Computed values

With LDA, we obtain for tetragonal (P42/nmc) Hf0.5Zr0.5O2 with Nb on 12.5% of the cation sites and compensating vacancies on 3.12% of the cation sites (stress-free, one quasi-random Zr14Hf13Nb4O64 cell) (remark: not checked against measurements; the tetragonal cell is distorted, and is tetragonal only on average) a shortest pseudocubic lattice parameter of 5.012 angstrom, an intermediate pseudo-cubic cell parameter of 5.013 angstrom and a largest of the three pseudocubic cell lengths of 5.112 angstrom.

With optB88-vdW//r2SCAN+rVV10, we obtain for the reaction O-H* + Hf(MeCp)2Me(OMe) → O-Hf(MeCp)2(OMe)* + CH4 (Hf(MeCp)2Me(OMe) = methoxo(methyl)bis(methylcyclopentadienyl)hafnium) at a full inhibitor layer of butylphosphonic acid (bound by BuPO3H2 + OH* → PC4H10O3* + H2O; 3.3 per nm²), less one molecule per cell, on amorphous HfO2 film surface with an areal OH density of 6.7/nm² (1.19 nm² supercell) (remark: not checked against measurements; a product has no bond to the surface, and might desorb; a surface atom is drawn up, over an unknown barrier; one patch of a glass that a learned potential made) a ΔE, separated reactants → adsorbed products of -1.96 eV.

With ωB97X-D3(BJ), we obtain for gaseous NbCl5(NH3)⁻ (doublet, anion of: amminepentachloroniobium) a max. Hirshfeld spin on any one Cl atom of 0.05 and a Hirshfeld spin population on the NH3 ligand of 0.01.

Calculations on a pair of neutral Mn and W atoms in vacuum (pair energy minus the sum of the isolated-atom energies, lowest state found) with scalar-relativistic MP2 (remark: not checked against measurements; lacks spin-orbit coupling, which matters here; far from CCSD(T), as second order isn't enough) yield an interatomic potential energy U(r) at r = 1.2 Å of 32.48 eV, an interatomic potential energy U(r) at r = 1.3 Å of 12.53 eV, an interatomic potential energy U(r) at r = 1.4 Å of 0.366 eV, an interatomic potential energy U(r) at r = 1.6 Å of -7.421 eV and an interatomic potential energy U(r) at r = 1.8 Å of 1.838 eV.

With r²SCAN, we obtain for a vacancy–Hf defect pair (V(In)–Hf(In)) in IGZO (space group P2/m) (Ga and Zn ordered in rows, charge -2, on the In site with 6 O at 2.15 to 2.21 Å and the In site with 6 O at 2.17 to 2.23 Å, atom: O with 1 Zn at 1.88 Å and 2 In at 2.06 Å, 2.4 Å from the defect) a net Bader charge on O in the ground state of -1.26 e and a shift in the QTAIM atomic charge of O from its value in the defect-free crystal of 0.02 e.

With LDA, we obtain for Ga and Y co-doped wurtzite AlN (16.7% and 16.7% of cation sites, respectively) (relaxed lattice parameters and positions (zero stress), one Al32Ga8Y8N48 SQS, no configurational averaging) a vL along c at constant D of 8.59 km/s.

With PBE0-D3(BJ), we obtain for the gas-phase reaction [Sn(NH2)2]2 → 2 Sn(NH2)2 (remark: not checked against measurements) an enthalpy of dissociation at 298 K of 139.9 kJ/mol and a reaction entropy at 298 K and 1 bar of 195 J/(mol K).

Calculations on a suspended (111)-oriented film, 1.78 nm in thickness, of iridium (space group Fm-3m) (8 layers of atoms, upper face decorated with ordered fluorine adatoms at an areal density of 7.8 nm⁻²) with r²SCAN yield a relaxed interlayer distance between layers 1 and 2 from the top of 2.163 angstrom, a relaxed interlayer distance between layers 2 and 3 from the top of 2.223 angstrom and a relaxed interlayer distance between layers 3 and 4 from the top of 2.231 angstrom.

With r2SCAN + Boltzmann transport with electron-phonon scattering, we obtain for Zr4Al3 (space group P6/mmm) (remark: this method missed its lab check on Hall coefficients for a constant mean free path) an ordinary RH (B ∥ a, B → 0, 295 K) of 0.542 ×10⁻¹⁰ m³/C, a weak-field ordinary Hall constant at 295 K for a c-axis field (positive if hole-like) of 7.05 ×10⁻¹⁰ m³/C, an ordinary Hall coefficient R0 in the weak-field limit at 295 K, averaged over directions (negative for electron-like carriers) of 2.71 ×10⁻¹⁰ m³/C and a phonon-limited Hall mobility at 295 K from direction-averaged transport coefficients of 12 cm2/V·s.

With r2SCAN on r2SCAN+rVV10 geometries, we obtain for reacted HF (split into F (with no bond to the surface) and H (on N)) on AlN(10-10), with one NH2 on each top Al and one H on each top N (coverage 1.08 per nm²) (remark: other products may be lower) a ΔVL on adsorption with respect to the adsorbate-free substrate of 0.39 eV.

With optB88-vdW//rev-vdW-DF2, we obtain for the reaction TiBr4* + H* → TiBr3* + HBr* on Al-terminated γ-TiAl(110) (remark: this method puts whole depositions too far uphill) a reaction energy for separately adsorbed reactants and products of 2.01 eV.

Calculations on the acid hydrolysis of the Si-O bond in the silicon oxynitride cluster model Si(NH2)(OH)2-OSiH3 by aqueous H3O⁺ (3 additional explicit H₂O, etchant at 1 mol L⁻¹, associative reaction path) with PBE0-D3(BJ)/SMD//B3LYP-D4 (remark: this method missed its lab check; in ωB97M-V/SMD it lies below a neighboring minimum, so is no barrier from that side) yield a Gibbs free energy change from the isolated reactants to the second transition state (hydrogen transfer) at 25 °C of -4.0 kJ/mol.